First-principles data

Q³ α-cristobalite SiO2(101) surface (4.9 SiOH nm⁻²), band of the Si-O stretch of O bonded to Hf and Si (mixed with the Hf-O stretch of O bonded to Hf and Si; one mode per cell) at the reacting site after the step O-Hf(C5H5)(NMe2)2* → O-HfH(C5H5)(NMe2)* + MeN=CH2 (earlier: HfCp(NMe2)3 binds at O-H and loses NMe2 as HNMe2), cell covering 1.6 square nanometres by rev-vdW-DF2 (remark: such values missed their lab check in r2SCAN+rVV10; the product may have lower forms) → harmonic frequency 1015 1/cm